{"formula": "VTaC2 (110)", "sg": "P4/mmm, no. 123", "case": "6.5 Å film", "xc": "PBE", "work function [eV]": 3.8}
{"formula": "alpha-tin", "sg": "Fd-3m, no. 227", "xc": "PBE", "remark": "doubtful", "density of states within about 0.2 eV of the Fermi level [states/eV per atom]": 0.078}
{"formula": "V2NbC3", "sg": "P-3m1", "xc": "PBE", "density of states within about 0.4 eV of the Fermi level [states/eV per atom]": 0.528}
{"formula": "Sr2ZrTiO6", "sg": "Fm-3m, no. 225", "xc": "r²SCAN", "highest zone-centre vibration of the computed cell [cm⁻¹]": 852.8}
{"formula": "LaSc3", "sg": "Pm-3m, no. 221", "xc": "PBEsol", "density of states within about 0.4 eV of the Fermi level [states/eV per atom]": 1.660, "shear modulus (Hill average) [GPa]": 15.82, "Young's modulus (Hill average) [GPa]": 42.54, "energy of mixing from La and Sc in the Fm-3m structure [meV/atom]": 52.14, "Poisson's ratio (Hill average)": 0.344}
{"formula": "Al5AsSb4", "sg": "R3m", "xc": "r2SCAN+D3(BJ)", "remark": "doubtful: it includes the strain energy of another functional's geometry", "energy of formation [eV/atom]": -0.3}
{"formula": "InGa4PAs4", "sg": "Cm, no. 8", "xc": "r²SCAN", "calculated widest gap near the Fermi level [eV]": 0.573, "calculated gap between filled and empty levels [eV]": 0.573}
{"formula": "Bi3SbO4Br4", "case": "2D slab", "xc": "LDA", "remark": "doubtful", "electron affinity [eV]": 5.1}
{"formula": "AlGa3AsP3", "sg": "R3m, no. 160", "case": "neutral Ga antisite on the P site, 32-atom cell", "xc": "PBEsol", "mean outward shift of the defect site's first shell of neighbours [Å]": 0.067, "largest shift of a host atom [Å]": 0.150}
{"formula": "hexagonal sodium antimonide", "sg": "P6_3/mmc, no. 194", "xc": "HSE06", "calculated widest gap near the Fermi level [eV]": 1.091, "calculated gap between filled and empty levels [eV]": 1.091, "expt.": "band gap = 1.1 eV (hexagonal, Na3As type, n-type)"}
{"formula": "In2TeSe", "sg": "Cm, no. 8", "case": "2D slab, 2 layers", "xc": "PBE+D3(BJ)", "cleavage energy [J/m2]": 0.3}
{"formula": "AgInS2 (silver indium sulfide)", "sg": "Fdd2, no. 43", "case": "neutral S vacancy defect, under -1% of biaxial strain in the (110) plane, 32-atom cell", "xc": "LDA", "calculated widest gap near the Fermi level [eV]": 0.591, "calculated gap between filled and empty levels [eV]": 0.591, "expt.": "undoped AgInS2 (tetragonal chalcopyrite, I-42d): band gap = 1.87 eV"}
{"formula": "SiC (silicon carbide)", "sg": "Imm2, no. 44", "case": "N on the C site, under +2.25% of biaxial strain in the (110) plane, 1 in 16", "xc": "PBE+D3", "remark": "doubtful: it includes the strain energy of another functional's geometry", "substitution energy [eV]": -0.3}
{"formula": "K4PtNiH4", "sg": "P4/mmm, no. 123", "xc": "WC", "remark": "doubtful: it includes the strain energy of another functional's geometry", "energy of formation [eV/atom]": -0.1}
{"formula": "Ga6P5As", "sg": "Cm, no. 8", "case": "Zn on the Ga site (site 5 of 6), 1 in 18", "xc": "PBE", "lattice constant a [Å]": 13.15, "lattice constant b [Å]": 3.892, "lattice constant c [Å]": 11.19, "mean distance from the doped site to its 4 nearest neighbours [Å]": 2.409, "change in volume per atom [%]": -0.237}
{"formula": "NbV2MoO6", "sg": "R3, no. 146", "xc": "PBEsol", "remark": "doubtful: the cell and its end members may not have kept one structure", "energy of mixing from V3MoO6 and Nb3MoO6 in the R3 structure [meV/atom]": 13.15}